First-principles data

DFT (PBE) predicts that CoIrGeSi in P2_1, no. 4 (+1.5% equibiaxial strain in (001)) has a distance from Si to its farthest first-shell neighbor of 3.091 angstrom and a strain perpendicular to the (001) plane of -1.825 %. r2SCAN meta-GGA gives InCuGa2O4 in P-6m2 (+1.6% biaxial strain in the (10-10) plane) a volume per atom of 12.1 A^3/atom. DFT (PBEsol) predicts that NiCoFe2 in P4mm, no. 99 (+1.5% [110] uniaxial strain) has a ⟨ε⊥⟩ of -0.398 %. CHGNet 0.3.0+D3(BJ) (machine-learned potential) predicts that ScAuI4 in C2/m, no. 12 (under 3 GPa pressure) (remark: doubtful: it relaxed to a cell whose proportions differ from the given one's by over 8%) has a volume per atom of 29.8 A^3/atom.